Task: estimate the RPBE result for Ni at the Σ3 (112)[1-10] symmetric tilt grain boundary in fcc Cu (one solute atom per 0.63 nm²) (remark: only its sign in r2SCAN was checked against measurements).
Answer: solute-induced change in the work of separation per solute atom in the Rice-Wang model, lowest-energy site on either fracture surface (negative = embrittling) 0.01 eV

Q: What does r2SCAN give for Ti at the Σ13 (31-40)[0001] symmetric tilt grain boundary in hcp Ru (one solute atom per 0.83 nm²) (remark: only its sign was checked against measurements; the host has moments that may be an artifact)?
A: The Rice-Wang strengthening energy per solute atom (positive = strengthening, negative = embrittling), solute left at its as-cleaved site is 0.17 eV and the ΔW_sep (solute at its as-cleaved surface site) is 0.03 J m-2.

Task: estimate the RPBE result for O at the Σ13 (431)[-111] symmetric tilt grain boundary in bcc Mo (one solute atom per 1.01 nm²) (remark: only its sign in r2SCAN was checked against measurements).
Answer: solute-induced change in the work of separation per solute atom in the Rice-Wang model, lowest-energy site on either fracture surface (negative = embrittling) -2.07 eV